DFT results

With r2SCAN meta-GGA, we obtain for N on O's site next to Sn on Ga's site in beta-Ga2O3 (C2/m) (in its lowest form at each charge) (remark: the pair may not be bound; not checked against measurements) a relaxation volume (charge +2, Fermi level at the valence band top) of 10.0 Å³, a relaxation volume (charge +2, Fermi level at the conduction band bottom) of 24.4 Å³, a slope of the formation energy with tensile biaxial strain in the (001) plane (charge +2, Fermi level at the valence band top) of -307 meV/% and a slope of the formation energy with tensile strain under uniaxial stress along [100] (charge +2, Fermi level at the valence band top) of -124 meV/%. Calculations on La_Hf-Nb_Hf in m-HfO2 (most favourable atomic arrangement for each defect charge) with DD-r²SCAN (remark: not checked against measurements) yield a relaxation volume (charge 0) of 10.1 Å³, a slope of the formation energy with tensile biaxial strain in the (001) plane (charge 0) of -194 meV/% and a slope of the formation energy with tensile strain under uniaxial stress along [100] (charge 0) of -59 meV/%. With r2SCAN meta-GGA, we obtain for Ga_In-V_In in bixbyite In2O3 (Ia-3, cubic) (most favourable atomic arrangement for each defect charge) (remark: not checked against measurements) a relaxation volume (charge 0) of -6.7 Å³. With r2SCAN meta-GGA, we obtain for the point defect Rh_i in sapphire (Al2O3) (most favourable atomic arrangement for each defect charge) (remark: not checked against measurements) a relaxation volume (charge +1, Fermi level at the valence band top) of 17.3 Å³ and a relaxation volume (charge +1, Fermi level at the conduction band bottom) of 25.2 Å³. With HSE06 hybrid DFT, we obtain for B_C-Be_C in diamond (C) (most favourable atomic arrangement for each defect charge) a relaxation volume (charge -1, Fermi level at the valence band top) of 5.8 Å³, a relaxation volume (charge -1, Fermi level at the conduction band bottom) of 5.0 Å³, a slope of the formation energy with tensile biaxial strain in the (001) plane (charge -1, Fermi level at the valence band top) of -300 meV/%, a slope of the formation energy with tensile strain under uniaxial stress along [110] (charge -1, Fermi level at the valence band top, minimum over orientations) of -209 meV/% and a slope of the formation energy with tensile strain under uniaxial stress along [110] (charge -1, Fermi level at the valence band top, maximum over orientations) of -88 meV/%. With HSE06 hybrid DFT, we obtain for Y_Zr-H_i in HfZrO4 (Pc, monoclinic) (ordered phase of the alloy, minimum-energy defect configuration at each q) (remark: not checked against measurements) a relaxation volume (charge -2, Fermi level at the valence band top) of 9.0 Å³, a relaxation volume (charge -2, Fermi level at the conduction band bottom) of 5.5 Å³, a slope of the formation energy with tensile biaxial strain in the (001) plane (charge -2, Fermi level at the valence band top) of -77 meV/% and a slope of the formation energy with tensile strain under uniaxial stress along [100] (charge -2, Fermi level at the valence band top) of 28 meV/%. With r2SCAN meta-GGA, we obtain for B_Si-Ga_Si in 4H-SiC (most favourable atomic arrangement for each defect charge) (remark: not checked against measurements) a relaxation volume (charge 0) of -1.8 Å³, a slope of the formation energy with tensile biaxial strain in the (001) plane (charge 0) of 91 meV/%, a slope of the formation energy with tensile strain under uniaxial stress along [100] (charge 0, minimum over orientations) of -18 meV/% and a slope of the formation energy with tensile strain under uniaxial stress along [100] (charge 0, maximum over orientations) of 84 meV/%. With r2SCAN meta-GGA, we obtain for Zr_Si-Li_i in alpha-quartz SiO2 (P3221, trigonal) (most favourable atomic arrangement for each defect charge) (remark: not checked against measurements) a relaxation volume (charge +1, Fermi level at the valence band top) of 23.2 Å³, a relaxation volume (charge +1, Fermi level at the conduction band bottom) of 38.1 Å³, a slope of the formation energy with tensile biaxial strain in the (001) plane (charge +1, Fermi level at the valence band top) of -114 meV/%, a slope of the formation energy with tensile strain under uniaxial stress along [100] (charge +1, Fermi level at the valence band top, minimum over orientations) of -85 meV/% and a slope of the formation energy with tensile strain under uniaxial stress along [100] (charge +1, Fermi level at the valence band top, maximum over orientations) of 27 meV/%. Calculations on the point defect Mn_i in cubic Y2O3 (in the lowest-energy configuration along its migration path) with HSE06 hybrid DFT (remark: a rival form or path lies close; not checked against measurements) yield a relaxation volume (charge +2, Fermi level at the valence band top) of 12.3 Å³ and a relaxation volume (charge +2, Fermi level at the conduction band bottom) of 21.6 Å³. With DD-r²SCAN, we obtain for Pb on Zn's site in wurtzite ZnO (P63mc) (in its lowest form at each charge) (remark: not checked against measurements) a relaxation volume (charge +2, Fermi level at the valence band top) of 14.6 Å³, a relaxation volume (charge +2, Fermi level at the conduction band bottom) of 19.6 Å³, a slope of the formation energy with tensile biaxial strain in the (001) plane (charge +2, Fermi level at the valence band top) of -202 meV/% and a slope of the formation energy with tensile strain under uniaxial stress along [100] (charge +2, Fermi level at the valence band top) of -55 meV/%. With HSEsol, we obtain for Al on Ge's site next to Ga on Ge's site in rutile GeO2 (P42/mnm) (in its lowest form at each charge) (remark: not checked against measurements) a relaxation volume (charge -1, Fermi level at the valence band top) of 3.0 Å³ and a relaxation volume (charge -1, Fermi level at the conduction band bottom) of -5.3 Å³. Calculations on Sc_Al-Si_Al in AlN (most favourable atomic arrangement for each defect charge) with HSE06 hybrid DFT (remark: not checked against measurements) yield a relaxation volume (charge -1, Fermi level at the valence band top) of 8.6 Å³, a relaxation volume (charge -1, Fermi level at the conduction band bottom) of 1.6 Å³, a slope of the formation energy with tensile biaxial strain in the (001) plane (charge -1, Fermi level at the valence band top) of -259 meV/%, a slope of the formation energy with tensile strain under uniaxial stress along [100] (charge -1, Fermi level at the valence band top, minimum over orientations) of -112 meV/% and a slope of the formation energy with tensile strain under uniaxial stress along [100] (charge -1, Fermi level at the valence band top, maximum over orientations) of -71 meV/%.